Calculated properties

SiHCl* → SiCl* + H* on Rh(211) | rev-vdW-DF2 (remark: not checked against measurements) | reaction energy at infinite separation of the adsorbed species -1.23 eV
α-cristobalite SiO2(101) surface with 4.9 single silanol groups per nm², Si atom (in C3H9Si; bonded to 3 C, and to O of the surface) of the adsorbed product of the step O-H* + SiMe3Cl → O-SiMe3* + HCl, adsorption density 0.61 nm⁻² | r2SCAN ΔSCF on r2SCAN+rVV10 geometries (remark: its lab check passed, but had no case like this; the product may have lower forms) | Si 2p3/2 binding energy (referenced to the vacuum level of the adsorbate-free surface, calibrated to one measured line) 106.42 eV | XPS chemical shift of Si 2p3/2 from the substrate component -2.22 eV | Si 2p3/2 core-level shift excluding final-state screening, relative to the same line of the substrate -1.94 eV | final-state contribution to the Si 2p3/2 core-level shift relative to the substrate peak -0.28 eV